{"formula": "rhombohedral In3 Se8 Y3 Zr1", "sg": "R-3m", "xc": "r2SCAN+rVV10", "nearest neighbours (Zr–Se) [Å]": 2.73, "nearest neighbours (Y–Se) [Å]": 2.84, "nearest neighbours (In–Se) [Å]": 3.20}
{"formula": "Au2CuGa", "sg": "P4/mmm", "xc": "r²SCAN", "quadrupole coupling size (Ga) [MHz]": 6.62, "highest NQR line (Ga) [MHz]": 3.31}
{"formula": "rhombohedral Cd2 O6 Sn1 Zr1", "sg": "R3", "xc": "HSE06", "computed band gap [eV]": 3.7}
{"formula": "orthorhombic Ce1 Hf2 Li1 N4", "sg": "Cmcm", "xc": "r²SCAN", "formation energy [eV/atom]": -1.8}